* orthorhombic TiNiSi, neutral Si on the Ni site, 24-atom cell: HISS density of states N(E) averaged over approximately EF ± 0.4 eV 0.344 states/eV per atom
* Y₇Pt₂Se₂ (Imm2), (0 1 0) slab, 7.5 Å film: r2SCAN work function Φ 3.51 eV